First-principles data

| Compound | Case | Functional | Remark | Result |
|---|---|---|---|---|
| HfO$_2$ with an interfacial layer of SiO$_2$ on Si$_{0.75}$Ge$_{0.25}$(001) strained to match silicon | Si atom (bonded to 3 Si at 2.36 to 2.39 Å and 1 Ge at 2.48 Å; 3.7 Å from the defect's centre; 7.4 Å into the Si0.75Ge0.25 from the Si0.75Ge0.25/SiO2 interface at the channel's upper face) at a Si vacancy (charge -1; spin moment 1 μB; 7.3 Å into the Si0.75Ge0.25 from the Si0.75Ge0.25/SiO2 interface at the channel's upper face) in a stack | r2SCAN ΔSCF on HSE06 geometries | atoms' shifts narrowly missed their lab check; one small model of the interface; the alloy is an ordered stand-in; the mean of any spin-split line; the frozen core made Si's shifts 12% too large in test molecules | Si 2p core-level shift relative to the mean binding energy inside defect-free Si$_{0.75}$Ge$_{0.25}$ -0.40 eV |
| N_O accompanied by added H near the interface of an a-SiO$_2$ layer on a-InGaZnO$_4$ (model #2) | 3.5 Å into the a-InGaZnO$_4$ from interface 2 | HSE | one site in one model; includes a wider rearrangement of the stack; the passivant doesn't stay bonded at the defect; its depth differs with its charge; not checked against measurements | binding energy E$_b$ referenced to an isolated H atom, positive for a bound state, with the defect charge unchanged at +3 3.47 eV |
| α-cristobalite SiO2(101) with 4.9 Si-CH3 per nm² | etch step (*O)3Si(CH3) + HCl(g) → (*O)2SiCl(CH3) + *OH (HCl breaking the Si-O back bond), 1.63 nm² cell | r2SCAN+rVV10 | - | E$_{HOMO}$ (slab, before reaction, vs. vacuum) -7.32 eV; energy of the lowest unoccupied state of the initial slab, referenced to vacuum -0.64 eV; outward dipole moment of the cell at the TS relative to the unreacted surface -0.31 e Å |
| LaAlO$_3$ (amorphous) | reaction La-O + H2 → La-H + H-O of one molecule with one La-O bond, single representative site, r(La–O) = 2.64 Å, 7 O on the attacked La, 2 Al + 1 La on the leaving O, angles to the bond 92°/113° | transition-state theory on r2SCAN+rVV10 | not checked against measurements; a learned potential made the glass; other bonds change too; the search is unsure in glasses with a metal; the attacked bond doesn't fully break; no tunnelling or back reaction | log10(k/s⁻¹) at 400 °C, with the molecule already next to the bond -0.3; log10 of the reaction rate per bond in s⁻¹ at 400 °C, in equilibrium with the gas at 1 bar -7.7; log10(k/s⁻¹) at 900 °C, with the molecule already next to the bond 5.1; log10 of the reaction rate per bond in s⁻¹ at 900 °C, in equilibrium with the gas at 1 bar -1.5 |
| step cyclo[C(CH$_3$)(SiI$_2$)CHCHCHCH]* → (C5H4CH3)* + SiI$_2$* on Si-terminated ZrSi$_2$(021) (axes c < a < b) | - | harmonic transition-state theory on optB88-vdW//rev-vdW-DF2 | the same calculation in rev-vdW-DF2 missed its lab check on barriers | log10 of the forward rate constant in s⁻¹ at 200 °C 11.8; log10 of the forward rate constant in s⁻¹ at 300 °C 12.3; log10 of the forward rate constant in s⁻¹ at 400 °C 12.6; base-10 logarithm of the per-site reverse rate constant in s⁻¹ at 300 °C and unit coverages 4.2 |
| gaseous SnH2(C2H4) | name: (ethylene)dihydridotin | binary-encounter-Bethe (BEB) theory on G0W0 levels//ωB97X-D3(BJ) | not checked against measurements | total cross section for ionization by electron impact at 10 eV 0.713 Å²; total cross section for ionization by electron impact at 12 eV 1.78 Å²; total cross section for ionization by electron impact at 15 eV 3.48 Å²; total cross section for ionization by electron impact at 20 eV 6.22 Å²; total cross section for ionization by electron impact at 30 eV 9.55 Å²; total cross section for ionization by electron impact at 50 eV 11.5 Å² |
| zircon-type HfSiO$_4$ | aluminum dopant on a silicon site next to a nitrogen dopant on an oxygen site, charge +1, spin 1/2, about C1 symmetry, nucleus: O with 1 Si at 1.63 Å and 2 Hf at 2.16 to 2.29 Å, 2.65 Å from the atom with the most spin | r2SCAN on HSE06 geometries | this charge is never the stable one | ¹⁷O quadrupole coupling constant 2.98 MHz; net unpaired spin inside the atomic Voronoi polyhedron 0.016 electrons |
| gas-phase formation of In(SiCl$_3$)F$_2$ and HF from InF$_3$ and SiHCl$_3$ by silylation | - | transition-state theory with Eckart tunneling on PW6B95-D3(BJ)//ωB97X-D3(BJ) | not checked against measurements | log10 k at 100 °C (high-pressure limit, k in cm³ molecule⁻¹ s⁻¹) -25.8; log10 k at 200 °C (high-pressure limit, k in cm³ molecule⁻¹ s⁻¹) -23.4; log10 k at 300 °C (high-pressure limit, k in cm³ molecule⁻¹ s⁻¹) -21.8; log10 k at 400 °C (high-pressure limit, k in cm³ molecule⁻¹ s⁻¹) -20.7 |